Computed values

Compound  Symmetry  Functional  Result
ordered Na$_2$AgAs$_{0.5}$P$_{0.5}$  No. 38  r²SCAN  conduction-band density-of-states effective mass 0.53 mₑ; effective conduction band density of states (300 K) 9.7e+18 cm^-3; splitting between the lowest and second-lowest conduction bands 0.13 eV; hole effective mass m$_h$* 0.65 mₑ; valence band DOS mass 0.98 mₑ; effective valence band density of states (300 K) 2.4e+19 cm^-3
Ag2 Cl8 Na1 Se1  No. 10  r2SCAN+rVV10  conduction-band density-of-states effective mass 11 mₑ; effective conduction band density of states (300 K) 9.6e+20 cm^-3; CB1–CB2 separation within the CBM spin channel 0.63 eV; hole effective mass m$_h$* 2.2 mₑ; valence band DOS mass 4.3 mₑ; effective valence band density of states (300 K) 2.2e+20 cm^-3
F6 In1 Sc1  No. 148  r²SCAN  conduction-band density-of-states effective mass 0.71 mₑ; effective conduction band density of states (300 K) 1.5e+19 cm^-3; splitting between the lowest and second-lowest conduction bands 0.91 eV; hole effective mass m$_h$* 8.7 mₑ; valence band DOS mass 16 mₑ; effective valence band density of states (300 K) 1.6e+21 cm^-3
Cs2Sr3Cl8  C2/m  r2SCAN+rVV10  conduction-band density-of-states effective mass 0.49 mₑ; effective conduction band density of states (300 K) 8.7e+18 cm^-3; splitting between the lowest and second-lowest conduction bands 0.96 eV; hole effective mass m$_h$* 11 mₑ; valence band DOS mass 13 mₑ; effective valence band density of states (300 K) 1.2e+21 cm^-3